Computed values

LDA predicts that FePtPdCo [I-4m2] (remark: doubtful: it includes the strain energy of another functional's geometry) has an E_form of -0.05 eV per atom.

PBEsol+U gives Ti2BiNaO6 [No. 146] an atomic volume of 11.8 Å³/atom.

PBEsol predicts that Ba2CaAs2 [Cmc21] has a CBM effective mass of 0.37 mₑ.

HSE06 predicts that Zn3BeTeS3 [No. 44] (Cm atomic arrangement with 42% mixed pairs) has a theoretical Eg of 2.20 eV.